DFT results

Q: What does HSE06 give for a (11$\bar{2}$0)-oriented surface of LuTlS$_2$ (R$\bar{3}$m) (3.9 Å film)?
A: The ionization energy is 6.2 eV.

Q: What does r2SCAN give for HgAsP (R3m) (remark: without LO-TO splitting)?
A: The top optical phonon is 427 cm-1.

Task: estimate the r2SCAN result for CoRuP$_2$ (P2$_1$/m).
Answer: density of states within about 0.2 eV of the Fermi level 0.293 states/eV per atom

Task: estimate the PBEsol+DMFT result for Pd$_9$Ag$_2$Sn (P4/mmm).
Answer: largest lasting moment of a d shell in the paramagnet 0.086 μB and largest instantaneous moment of a d shell 0.687 μB

Q: What does LDA give for the (11-20) surface of Ga3Al2P4Sb (R3m) (7.9 Å film)?
A: The electron affinity is 4.3 eV.

Task: estimate the r2SCAN-L result for a neutral In vacancy in Ti6PdIn (Pm-3) (32-atom cell).
Answer: density of states within about 0.4 eV of the Fermi level 1.382 states/eV per atom

Task: estimate the PBEsol result for a $\mathrm{Vac_{Se}}^{0}$ center (site 2 of 4) in Ge$_2$SSe (Cm) (48-atom cell, from the pure elements).
Answer: defect formation energy 2.4 eV

Q: What does r2SCAN give for a (110)-oriented surface of ZrPdIn$_2$ (P4/mmm) (4.5 Å film)?
A: The mean distance to the nearest neighbour is 2.836 Å, the distance between the film's outermost nuclei is 2.369 Å and the shortest distance between two atoms is 2.776 Å.

Task: estimate the PBEsol result for a (010)-oriented surface of CdSnAsSb (Cc) (13.4 Å film).
Answer: surface energy 0.5 J/m2

Q: What does PBEsol give for a $\mathrm{Vac_{Si}}^{0}$ center in CoAlSi (P2$_1$/m) (36-atom cell) (remark: doubtful: the average over energy may be far from the value at the Fermi level itself, and can even change the other way)?
A: The density of states within about 0.4 eV of the Fermi level is 0.446 states/eV per atom.

Q: What does MACE-MPA-0 (machine-learned potential) give for the (100) facet of Ni2P2Tm (I4/mmm, #139) (3.8 Å thick layer)?
A: The surface energy is 1.5 J/m2.

Task: estimate the PBEsol result for TaNbCrRu (P4mm) (remark: without LO-TO splitting).
Answer: top optical phonon 287 cm-1

Task: estimate the PBEsol+DMFT result for Sr$_2$NiCuAs$_2$ (P$\bar{6}$m2).
Answer: largest lasting moment of a d shell in the paramagnet 0.229 μB and largest instantaneous moment of a d shell 0.951 μB

Q: What does HSE06 give for C substituting for N in Ti2InN (R3m) (1 in 7) (remark: doubtful: the average over energy may be far from the value at the Fermi level itself, and can even change the other way)?
A: The density of states within about 0.4 eV of the Fermi level is 0.398 states/eV per atom.

Q: What does PBEsol give for a $\mathrm{Vac_{Na}}^{0}$ center in sodium strontium orthoborate (P2$_1$/c) (48-atom cell, from the pure elements)?
A: The defect formation energy is 3.7 eV.

Q: What does vdW-DF-cx give for a (001)-oriented surface of NbMoSi (Pnma) (4.0 Å film)?
A: The work function is 4.1 eV.

Q: What does PBEsol give for the (010) surface of YSc5P6 (C2/m) (16.9 Å film)?
A: The density of states within about 0.2 eV of the Fermi level is 0.216 states/eV per atom.

Task: estimate the r2SCAN+D3(BJ) result for a two-dimensional structure of Ga$_4$S$_3$Te$_3$ (Cm) (1 layer).
Answer: mean distance to the nearest neighbour 2.434 Å, height between the outermost atoms 6.847 Å, lattice constant a 3.615 Å and lattice constant b 7.283 Å

Task: estimate the PET-MAD-S 1.6 (machine-learned potential) result for a (10$\bar{1}$0)-oriented surface of SrMgSe$_2$ (R$\bar{3}$m) (9.5 Å film) (remark: doubtful: the cells may differ in a second way, such as a distortion that only some of them made, so their differences needn't come from the stated change).
Answer: surface energy 0.8 J/m2

Q: What does LDA give for a (110)-oriented surface of Ti$_3$Zn$_2$Ga (P4/mmm) (7.9 Å film)?
A: The work function is 4.1 eV.

Q: What does PBEsol give for a $\mathrm{Mg_{Ba}}$ center in Ba$_2$LaTaO$_6$ (R$\bar{3}$) (1 in 6)?
A: The substitution energy is 2.0 eV.

Q: What does PBEsol give for Ba2Ir4CuSb3 (P-4m2)?
A: The density of states within about 0.4 eV of the Fermi level is 0.589 states/eV per atom.

Q: What does r2SCAN give for Br substituting for Te (site 1 of 3) in Hg2SeTe (P3m1) (1 in 9)?
A: The substitution energy is -0.3 eV.

Q: What does HSE06 give for the (100) surface of La3Al2Sn2 (Immm) (8.8 Å film) (remark: doubtful: it includes the strain energy of another functional's geometry)?
A: The surface energy is 1.1 J/m2.

Q: What does PET-MAD-S 1.6 (machine-learned potential) give for SrMgCu$_2$Ga$_2$ (P$\bar{3}$m1)?
A: The energy of formation is -0.3 eV/atom.

Task: estimate the vdW-DF-cx result for ScZr$_2$Rh$_4$Zn (R$\bar{3}$m) (remark: doubtful: it includes the strain energy of another functional's geometry).
Answer: energy of formation -0.9 eV/atom

Task: estimate the PET-OMAD-S (machine-learned potential) result for TiAu2Zn2 (Cmcm).
Answer: energy of formation -0.3 eV/atom

Task: estimate the GAM result for a $\mathrm{Rb_{Ba}}$ center in Ba$_2$OsInO$_6$ (Fm$\bar{3}$m) (1 in 6) (remark: not the ground state).
Answer: net spin moment of the cell 7.999 μB and largest spin moment on one atom 1.835 μB

Task: estimate the PET-OMat-S (machine-learned potential) result for a $\mathrm{In_{Cd}}$ center (site 1 of 6) in Cd$_2$SSe (Pm) (1 in 12).
Answer: substitution energy 0.4 eV

Task: estimate the HSE06+D3(BJ) result for a $\mathrm{Ta_{i}}^{0}$ center in tantalum tetrachloride (C2/m) (40-atom cell) (remark: doubtful: the run may have ended in a false, metastable or unconverged electronic or spin state).
Answer: calculated widest gap near the Fermi level 0.952 eV, calculated gap between filled and empty levels 0.952 eV and largest spin moment on one atom 0.284 μB

Task: estimate the HSE12s result for a (0001)-cut slab of Sc$_3$Zr (about 8 Å thick).
Answer: calculated band gap 0.0 eV

Task: estimate the PBEsol result for PbSn$_3$Te$_4$ (Cmmm) (remark: doubtful: differences from other cells or methods may come from unequal k-meshes, smearings or other settings).
Answer: shear modulus (Hill average) 29.11 GPa and Young's modulus (Hill average) 72.22 GPa